Q: What does rev-vdW-DF2 give for Al(hfac)I adsorbed on Al/Cu-terminated η2-CuAl(001) (axes b < c < a) (hfac: hexafluoroacetylacetonate)?
A: The shortest bond from adsorbate Al to surface Cu is 2.35 Å, the shortest bond from adsorbate Al to surface Al is 2.88 Å, the shortest bond from adsorbate O to surface Al is 1.92 Å, the shortest bond from adsorbate C to surface Al is 2.17 Å, the Al-I bond length within the adsorbate is 2.50 Å and the longest Al-O bond length within the adsorbate is 1.89 Å.